Crystal  Symmetry  Method  Formation energy from the elements [eV/atom]
ordered TiGe₀.₅Si₀.₅  Amm2  AM05  -0.4